DFT results

The 151Eu Mössbauer spectrum of CsEu(CO3)2 [C2/c] was studied in r²SCAN, where its δIS (Eu, rel. to EuF3) equals -0.8 mm/s.

Within r2SCAN+rVV10, 151Eu Mössbauer spectroscopy of CaEuP2Rb2 [P-4m2] is found to have a δIS (Eu, rel. to EuF3) of -8.2 mm/s, a Mössbauer quadrupole coupling of europium of 12.55 mm/s, a main component Vzz of the EFG tensor at Eu of 9.98 ×10²¹ V/m² and a europium electric field gradient (EFG) asymmetry parameter of 0.00.